Calculated properties

r²SCAN run on V_N–F complex near the Al2O3/GaN(0001) interface, Al2O3/GaN interface 1, gallium-polar (0001) orientation of the GaN, 4.1 Å into the GaN (remark: one site in one model; shallow levels aren't counted) finished: stable charge with the Fermi level at the VBM of GaN = 2 e, stable charge with the Fermi level at the CBM of GaN = 0.00 e
HSE run on C on Ga's site with added H near the interface of Si3N4 on the polar faces of GaN, Si3N4/GaN interface 1, gallium-polar (0001) orientation of the GaN, 3.7 Å into the GaN (remark: one site in one model; shallow levels aren't counted; the passivant doesn't stay bonded at the defect) finished: stable charge with the Fermi level at the VBM of GaN = 2 e, stable charge with the Fermi level at the CBM of GaN = 0.00 e
TASK run on interstitial H in the near-interface region of the SiO2/GaN(1-100) system, distance to interface 1 = 4.6 Å, in a-SiO2, CN(O) = 1 at q = +1, CN(Si) = 1 at q = -1 (remark: one site in one model; shallow levels aren't counted; its depth differs with its charge) finished: stable charge with the Fermi level at the VBM of GaN = 1 e, stable charge with the Fermi level at the CBM of GaN = -1 e